- YZnSn (#46): SevenNet-0 (machine-learned potential) (remark: doubtful: it relaxed to a cell whose proportions differ from the given one's by over 8%) shear modulus (Hill average) 10.36 GPa, Young's modulus (Hill average) 29.40 GPa, Poisson's ratio (Hill average) 0.419, longitudinal speed of sound in a polycrystal 3.374 km/s, transverse speed of sound in a polycrystal 1.262 km/s, elastic Debye temperature 149.4 K